At the RPBE on r2SCAN+rVV10 geometries level, a short-circuited Mo(110)/Hf0.5Zr0.5O2(001)/Mo(110) capacitor with a polar Pca2_1 film (film 8 cation planes thick, ordered alloy, bcc Mo coherently strained to the film, abrupt single-domain model, polarization relative to cubic fluorite, Ta for every outermost cation and 1/2 O added per outermost cation at the top interface, polarized away from the top interface) (remark: not checked against measurements) shows a shift of the top interface's electron barrier from the stoichiometric interface's of 0.51 eV.